Q: What does r2SCAN+rVV10 give for amorphous Ti22Te78 oxide (remark: a learned potential made the glass)?
A: The glass-limit thermal conductivity at 300 K from Cahill's formula is 0.64 W/(m·K), the Cahill minimum lattice thermal conductivity κ_min at high temperature is 0.67 W/(m·K), the longitudinal wave velocity is 3.46 km/s and the transverse sound speed cT is 1.94 km/s.

Task: estimate the r2SCAN+rVV10 result for amorphous In2ZnO4 (remark: a learned potential made the glass).
Answer: glass-limit thermal conductivity at 300 K from Cahill's formula 0.90 W/(m·K), Cahill minimum lattice thermal conductivity κ_min at high temperature 1.0 W/(m·K), longitudinal wave velocity 5.01 km/s and transverse sound speed cT 2.48 km/s